compound & symmetry & case & method & remark & result \\
\hline
copper & Fm$\bar{3}$m, No. 225 & O atoms dispersed at random in the lattice interstices, 12.0 for every 100 atomic sites of the perfect crystal & PBEsol & - & typical nearest-neighbour O–O separation 2.70 Å; typical interatomic distance from oxygen to the closest copper atom 1.89 Å; typical nearest-neighbour Cu–Cu separation 2.45 Å \\
ditungsten nitride & I4$_{1}$/amd, No. 141 & randomly distributed substitutional O on N sites, 12.0 defects per 100 lattice sites, i.e. 36% of the N sublattice & PBEsol & - & typical nearest-neighbour O–O separation 2.83 Å; typical interatomic distance from oxygen to the closest nitrogen atom 2.67 Å; typical interatomic distance from oxygen to the closest tungsten atom 2.10 Å; typical nearest-neighbour N–N separation 2.82 Å; typical interatomic distance from nitrogen to the closest tungsten atom 2.07 Å; typical nearest-neighbour W–W separation 2.68 Å \\
rhodium aluminide & Pm$\bar{3}$m, No. 221 & O atoms dispersed at random in the lattice interstices, 2.8 for every 100 atomic sites of the perfect crystal & PBEsol & - & typical nearest-neighbour O–O separation 4.44 Å; typical interatomic distance from oxygen to the closest aluminum atom 1.78 Å; typical interatomic distance from oxygen to the closest rhodium atom 2.06 Å; typical nearest-neighbour Al–Al separation 2.94 Å; typical interatomic distance from aluminum to the closest rhodium atom 2.52 Å; typical nearest-neighbour Rh–Rh separation 2.95 Å \\
Ni2Si & Pnma & randomly placed interstitial O atoms, 12.0 per 100 lattice sites & PBEsol & a cell changed shape, which a film might not allow; not fully relaxed & typical nearest-neighbour O–O separation 3.36 Å; typical interatomic distance from oxygen to the closest silicon atom 1.75 Å; typical interatomic distance from oxygen to the closest nickel atom 2.01 Å; typical nearest-neighbour Si–Si separation 3.11 Å; typical interatomic distance from silicon to the closest nickel atom 2.24 Å; typical nearest-neighbour Ni–Ni separation 2.47 Å \\
moly disilicide & I4/mmm, No. 139 & O atoms dispersed at random in the lattice interstices, 5.8 for every 100 atomic sites of the perfect crystal & PBEsol & - & typical nearest-neighbour O–O separation 3.74 Å; typical interatomic distance from oxygen to the closest molybdenum atom 2.06 Å; typical interatomic distance from oxygen to the closest silicon atom 1.78 Å; typical nearest-neighbour Mo–Mo separation 3.14 Å; typical interatomic distance from molybdenum to the closest silicon atom 2.53 Å; typical nearest-neighbour Si–Si separation 2.58 Å \\
TaC & Fm-3m & randomly placed O atoms on C sites, 2.9 per 100 lattice sites, or 6% of the C sites & PBEsol & - & typical nearest-neighbour O–O separation 4.69 Å; typical interatomic distance from oxygen to the closest carbon atom 3.09 Å; typical interatomic distance from oxygen to the closest tantalum atom 2.30 Å; typical nearest-neighbour C–C separation 3.12 Å; typical interatomic distance from carbon to the closest tantalum atom 2.20 Å; typical nearest-neighbour Ta–Ta separation 3.05 Å \\
nickel disilicide & Fm$\bar{3}$m, No. 225 & O atoms dispersed at random in the lattice interstices, 12.1 for every 100 atomic sites of the perfect crystal & PBEsol & many defects may have changed form on relaxing; not fully relaxed & typical nearest-neighbour O–O separation 2.82 Å; typical interatomic distance from oxygen to the closest nickel atom 1.94 Å; typical interatomic distance from oxygen to the closest silicon atom 1.70 Å; typical nearest-neighbour Ni–Ni separation 3.62 Å; typical interatomic distance from nickel to the closest silicon atom 2.25 Å; typical nearest-neighbour Si–Si separation 2.53 Å \\
rhodium monosilicide & Pnma, No. 62 & O atoms dispersed at random in the lattice interstices, 6.0 for every 100 atomic sites of the perfect crystal & PBEsol & many defects may have changed form on relaxing & typical nearest-neighbour O–O separation 4.23 Å; typical interatomic distance from oxygen to the closest rhodium atom 2.07 Å; typical interatomic distance from oxygen to the closest silicon atom 1.74 Å; typical nearest-neighbour Rh–Rh separation 2.83 Å; typical interatomic distance from rhodium to the closest silicon atom 2.36 Å; typical nearest-neighbour Si–Si separation 2.68 Å \\
niobium trialuminide & I4/mmm, No. 139 & O atoms dispersed at random in the lattice interstices, 6.2 point defects per 100 sites of the D0₂₂ lattice & PBEsol & - & typical nearest-neighbour O–O separation 3.54 Å; typical interatomic distance from oxygen to the closest niobium atom 2.18 Å; typical interatomic distance from oxygen to the closest aluminum atom 1.90 Å; typical nearest-neighbour Nb–Nb separation 3.81 Å; typical interatomic distance from niobium to the closest aluminum atom 2.70 Å; typical nearest-neighbour Al–Al separation 2.69 Å \\
Cu$_{80}$O$_{20}$ as a non-crystalline solid & - & structure obtained by quenching the liquid & PBEsol & a learned potential made the glass & typical distance from each O atom to its closest O neighbor 2.91 Å; typical O–Cu distance (closest Cu to each O) 1.86 Å; typical distance from each Cu atom to its closest Cu neighbor 2.41 Å \\
titanium(IV) carbide & Fm$\bar{3}$m, No. 225 & randomly distributed substitutional O on C sites, 5.8 defects per 100 lattice sites, i.e. 12% of the C sublattice & PBEsol & - & typical nearest-neighbour O–O separation 3.02 Å; typical interatomic distance from oxygen to the closest carbon atom 2.99 Å; typical interatomic distance from oxygen to the closest titanium atom 2.11 Å; typical nearest-neighbour C–C separation 3.02 Å; typical interatomic distance from carbon to the closest titanium atom 2.10 Å; typical nearest-neighbour Ti–Ti separation 2.99 Å \\
titanium disilicide & Cmcm, No. 63 & O atoms dispersed at random in the lattice interstices, 3.0 for every 100 atomic sites of the perfect crystal & PBEsol & - & typical nearest-neighbour O–O separation 4.36 Å; typical interatomic distance from oxygen to the closest titanium atom 2.05 Å; typical interatomic distance from oxygen to the closest silicon atom 1.67 Å; typical nearest-neighbour Ti–Ti separation 3.29 Å; typical interatomic distance from titanium to the closest silicon atom 2.55 Å; typical nearest-neighbour Si–Si separation 2.50 Å \\